Calculations on Amm2 BaTiO3(100) on P63/mmc MnTe(10-12) with r²SCAN+rVV10 yield a work of separation W_sep of 0.640 J/m2, a shortest interatomic distance across the interface of 2.16 angstrom and a dipole potential step across the interface of -0.560 eV. With r²SCAN+rVV10, we obtain for cubic GaP(110) grown on trigonal Ho2O2Se(01-11) a work of separation W_sep of 0.767 J/m2, a shortest interatomic distance across the interface of 2.03 angstrom and a dipole potential step across the interface of 1.24 eV.